First-principles data

r²SCAN+rVV10 with HSE06 band edges run on Ge(110) [Fd-3m]/Si3N4(10-10) [P6_3/m] finished: valence offset (film less substrate) = 2.14 eV, conduction offset (film less substrate) = -2.98 eV
r²SCAN+rVV10 run on R-3m PtCoO2(0001) on Fddd TiSi2(001), fit 2 finished: work of separation = 6.50 J/m², shortest distance across = 2.44 Å, contact potential = 1.85 eV
r²SCAN+rVV10 run on ScB2(0001) [P6/mmm] on top of AlN(0001)A [P6_3mc] finished: shortest distance across = 1.38 Å, interface dipole = 0.0952 eV
r²SCAN+rVV10 run on V2AlC(0001) [P6_3/mmc] on top of MoTe2(0001) [P6_3/mmc] finished: shortest distance across = 2.61 Å, interface dipole = 0.502 eV
a dielectric-dependent hybrid with spin–orbit coupling run on β-Al0.5Ga1.5O3/β-Al1.5In0.25Ga0.25O3 on β-Ga2O3(010) finished: electron barrier from the first layer into the second = 0.456 eV, calculated first layer's gap = 5.44 eV, calculated second layer's gap = 6.18 eV
r²SCAN run on rhombohedral Hf3N (R-3m) finished: bulk modulus = 157 GPa
r²SCAN+rVV10 with HSE06 band edges run on VS2/GeSe monolayer contact (remark: this method failed a lab check: a barrier's change between two contacts, against spectra) finished: electron barrier = 1.75 eV, hole barrier = 0.123 eV
r²SCAN run on Ir2Si (P-62m) finished: calculated band gap = 0.00 eV